Calculations on Y₂ScCu in P4mm, #99 with DFT-r2SCAN yield a bulk resistivity times mean free path along the axis where the product is largest of 42.0 ×10⁻¹⁶ Ω m² and a degree of spin polarization of the current of -10 %. Calculations on MgNiPtGa in I4̄m2, #119 with DFT-r2SCAN yield a bulk resistivity times mean free path along the axis where the product is largest of 17.4 ×10⁻¹⁶ Ω m². Calculations on Ba₃Zn₂In in P4/mmm, #123 with DFT-r2SCAN yield a bulk resistivity times mean free path along the axis where the product is largest of 23.8 ×10⁻¹⁶ Ω m². Calculations on Ba₅Sr in Cmmm, #65 with DFT-r2SCAN yield a bulk resistivity times mean free path along the axis where the product is largest of 89.7 ×10⁻¹⁶ Ω m² and a degree of spin polarization of the current of -1 %. Calculations on KPtGe2 in Cmcm with DFT-r2SCAN yield a bulk resistivity times mean free path along the axis where the product is largest of 36.8 ×10⁻¹⁶ Ω m². Calculations on ZnIn₅ in P6̄m2, #187 with DFT-r2SCAN yield a bulk resistivity times mean free path along the axis where the product is largest of 9.25 ×10⁻¹⁶ Ω m². Calculations on Sc₂Cu₂Sn in Cmmm, #65 with DFT-r2SCAN yield a bulk resistivity times mean free path along the axis where the product is largest of 18.6 ×10⁻¹⁶ Ω m². Calculations on TaNb₂B₂ in P4/mbm, #127 with DFT-r2SCAN yield a bulk resistivity times mean free path along the axis where the product is largest of 18.4 ×10⁻¹⁶ Ω m².